According to r2SCAN+rVV10 shifted to the HSE06 gap, C16H20N2O8 [P-1] has a refractive index (589 nm, 31° from c) of 1.51, a n(589 nm) at 32° from the b axis of 1.92 and a n(589 nm) at 58° from the b axis of 2.91.
At the r2SCAN level, Th3B2C3 [P2/m] shows a reflectance at a wavelength of 450 nm of 34 %, a reflectance at a wavelength of 550 nm of 38 %, a reflectance at a wavelength of 633 nm of 43 % and a reflectance at a wavelength of 650 nm of 44 %.
According to r2SCAN+rVV10, ordered Hg0.75Cd0.25Te [P-43m] has a volume-normalised absorption cross-section of a small spherical particle in water over 400–700 nm of 12 μm²/μm³ and a volume-normalised absorption cross-section of a small spherical particle in water over 700–1350 nm of 2.1 μm²/μm³.
According to r2SCAN, RhCoLa6 [R-3] has an elastic stiffness constant C11 of 51.1 GPa, an elastic stiffness constant C12 of 25.6 GPa, an elastic stiffness constant C13 of 22.5 GPa, an elastic stiffness constant C33 of 63.0 GPa, an elastic stiffness constant C44 of 10.2 GPa and an elastic stiffness constant C14 of -1.6 GPa.
At the r2SCAN+rVV10 level, K4MnAs2S8 [P2/c] shows an enthalpy of formation of -0.9 eV per atom.
At the r2SCAN level, V2Rh9Al [P4/mmm] shows an imaginary part of the interband dielectric function at 3 eV of 20 and an imaginary part of the interband dielectric function at 5 eV of 6.1.
At the r2SCAN level, Co6Sc3Si2 [Im-3m] shows a Sc 3d orbital occupancy per atom of 1.9, a barycentre of the filled part of the Sc 3d band referenced to the Fermi energy of -2.14 eV, a Co 3d orbital occupancy per atom of 7.8, a barycentre of the filled part of the Co 3d band referenced to the Fermi energy of -2.49 eV, a Si 3p orbital occupancy per atom of 3.3 and a barycentre of the filled part of the Si 3p band referenced to the Fermi energy of -4.05 eV.
At the r2SCAN level, La3Pd3Cu2 [Cmcm] shows a Cu 3d orbital occupancy per atom of 9.7 and a barycentre of the filled part of the Cu 3d band referenced to the Fermi energy of -2.96 eV.
At the r2SCAN level, AlPdIrTi [I-4m2] shows an elastic stiffness constant C11 of 276 GPa, an elastic stiffness constant C12 of 176 GPa, an elastic stiffness constant C13 of 179 GPa, an elastic stiffness constant C33 of 293 GPa, an elastic stiffness constant C44 of 97.7 GPa and an elastic stiffness constant C66 of 145 GPa.
At the r2SCAN+rVV10 level, BiLaS3 [P21/c] shows a principal component of the electric field gradient at the lanthanum site of 11.1 ×10²¹ V/m², an electric field gradient asymmetry η at the lanthanum nucleus of 0.87, a La quadrupolar coupling magnitude of 55.5 MHz, a highest La NQR frequency of 10.9 MHz, a principal component of the electric field gradient at the bismuth site of -23.2 ×10²¹ V/m² and an electric field gradient asymmetry η at the bismuth nucleus of 0.84.
According to r2SCAN + SOC, RbK2AuO2 [Pnnm] has a r2SCAN band gap with spin-orbit coupling of 2.16 eV.
According to r2SCAN, BaSc3B4O12 [R32] (remark: metallic, and in good metals electrons carry most of the heat) has a K/μ of 2.71, a longitudinal sound velocity of 7.41 km s⁻¹, a v_t of 3.69 km s⁻¹, a v_m of 4.14 km s⁻¹, a Debye temp. of 544 K and a minimum lattice contribution to the thermal conductivity of 1.6 W/mK.